orthorhombic BaNdGaO4 (#19); r2SCAN; electronic permittivity by r2SCAN: 4.08
orthorhombic MoF6; r2SCAN; electronic permittivity by r2SCAN: 2.43
O3-NaScO2; r2SCAN; electronic permittivity by r2SCAN: 3.56
orthorhombic CaTa2N4 (#40); r2SCAN; electronic permittivity by r2SCAN: 9.21